Calculated properties

1. CsInBiH in P3m1, -1% biaxial strain in the (0001) plane: DFT-HSE06 cell parameter a 4.738 Å, c-axis lattice parameter 6.873 Å, D_calc 5.689 g cm⁻³, average distance from each atom to its closest neighbor 2.380 Å, d_min(H–first shell) 1.828 Å, longest H–neighbour distance in the first coordination sphere 1.828 Å
2. Ir₃Si₂ in P3̄m1, +2% biaxial strain in the (0001) plane: r²SCAN+rVV10 DOS within ~0.2 eV of EF 0.195 states/eV per atom
3. Na₂LiMnH₆ in P3̄m1: DFT-PBEsol elastic stiffness coefficient c44 4.89 GPa, maximum local spin moment 2.042 Bohr magnetons, Poisson's ratio (Hill) 0.228, longitudinal acoustic velocity (polycrystalline average) 4.521 km/s, isotropic aggregate VS 2.684 km/s, θD from the mean sound velocity 396.7 K
4. Mg6SSeTe4 in P3m1, +3.38% shear strain between [0001] and [11-20]: DFT-r2SCAN effective mass of electrons 0.28 m_0
5. La₂Co₂Ga in R3̄m, on the lattice of La2Co2Si: DFT-r2SCAN average distance from each atom to its closest neighbor 2.555 Å, average distance from the Ga site to its 6 nearest neighbors 2.360 Å
6. Co₂Ni₃Al₄ in Pmmm: PET-OMat-S (machine-learned potential) (remark: without LO-TO splitting) highest phonon wavenumber at q = 0 (without LO–TO splitting) 397 1/cm
7. SmIr3B in Pm-3m, +1.5% biaxial strain in the (001) plane, other dimensions held: TM magnetic moment per atom 1.00 μB/atom
8. C16H11ClO in P1, +0.5% biaxial strain in the (001) plane: r²SCAN+D3(BJ) longest Cl–neighbour distance in the first coordination sphere 1.735 Å, perpendicular strain ε⊥ along the (001) normal -0.445 %